DFT results

[r²SCAN on HSE06 geometries] wurtzite GaN in P63mc, Pd on Ga's site, charge -1, spin 1, about Cs symmetry, nucleus: Ga with 4 N at 1.95 to 1.96 Å, 5.13 Å from the atom with the most spin (remark: the isotropic part lacks core polarization; in a test radical the isotropic part was over 25% off the all-electron value): isotropic hf interaction constant a of ⁶⁹Ga = 10.8 MHz, anisotropic part (A∥ − a_iso)/2 of the ⁶⁹Ga hyperfine interaction = 0.85 MHz
[DD-PBE0 on HSE06 geometries] alpha-Al2O3, Ni substituting for Al, charge 0, spin 1/2, about C1 symmetry, nucleus: O with 3 Al at 1.84 to 1.96 Å and 1 Ni at 2.01 Å, 2.01 Å from the atom with the most spin: isotropic hyperfine parameter a for ¹⁷O = -44.4 MHz, anisotropic part b of the ¹⁷O hyperfine interaction (A∥ = a_iso + 2b) = -12.0 MHz, ¹⁷O NQCC = 2.67 MHz, spin density integrated over the atom's Voronoi cell = 0.061 electrons
[r²SCAN+rVV10//rev-vdW-DF2] reaction MoH2Cp2* + H* → MoHCp2* + H2* on Mo(111) (remark: the same calculation in rev-vdW-DF2 missed its lab check; an adsorbate's ring lies on the surface, and has nearly left its metal; the barrier may be far too high, as the path may not begin at the reactant's lowest pose): activation barrier with respect to the separately adsorbed reactants = 3.16 eV
[HISS + transition-state theory with r²SCAN prefactors] missing oxygen atom in amorphous In-Ga-Zn oxide with In, Ga and Zn in the atomic ratio 4:1:1, 174-atom sample no. 3 (remark: a learned potential made the glass; not checked against measurements): log10 of the defect diffusion coefficient in cm²/s at 100 °C, with the Fermi level at the CBM and trapping at charge 0 = -18.2, log10 of the defect diffusion coefficient in cm²/s at 200 °C, with the Fermi level at the CBM and trapping at charge 0 = -14.3, log10 of the defect diffusion coefficient in cm²/s at 300 °C, with the Fermi level at the CBM and trapping at charge 0 = -11.7, log10 of the defect diffusion coefficient in cm²/s at 400 °C, with the Fermi level at the CBM and trapping at charge 0 = -9.9